DFT results

Formula	Case	Method	Remark	Result
C on Si's site with added H near the interface of nitrided SiO2 on 4H-SiC(11-20)	4H-SiC side, 0.9 Å from interface no. 1	HISS	one site in one model; not checked against measurements	E_bind of H (isolated-atom reference, positive = stable against loss of the atom), same charge -1 with and without the atom 3.82 eV; E_bind(H) (isolated-atom reference, exothermic positive, E_F = E_CBM of 4H-SiC) 3.82 eV
N on Si's site with added H near the interface of Si3N4 on Si(001)	9.0 Å into the Si from interface 2	HSE06	one site in one model; not checked against measurements	E_bind of H (isolated-atom reference, positive = stable against loss of the atom), same charge +1 with and without the atom 2.59 eV
C_O + H near the interface of amorphous Al2O3 on amorphous InGaZnO4	3.5 angstroms inside the InGaZnO4 (amorphous) from interface 2	HSE06	one site in one model; includes a wider rearrangement of the stack; an unsure charge correction; the passivant doesn't stay bonded at the defect; not checked against measurements	dissociation energy for release of a free H atom, E_F = E_VBM of a-InGaZnO4 4.87 eV; energy released on binding a free H atom, with the Fermi level at mid-gap of amorphous InGaZnO4 3.56 eV; dissociation energy for release of a free H atom, E_F = E_CBM of a-InGaZnO4 2.73 eV
Mg_Ga + H near the interface of amorphous HfO2 on amorphous InGaZnO4	3.1 angstroms inside the InGaZnO4 (amorphous) from interface 1	r²SCAN	one site in one model; includes a wider rearrangement of the stack; not checked against measurements	energy released on binding a free H atom, with the Fermi level at mid-gap of amorphous InGaZnO4 4.52 eV; dissociation energy for release of a free H atom, E_F = E_CBM of a-InGaZnO4 3.76 eV